| Formula | Space group | Theory | Density of states N(E) averaged over approximately E_F ± 0.4 eV [states/eV per atom] |
|---|---|---|---|
| Ta11W | Cmmm | r2SCAN | 1.164 |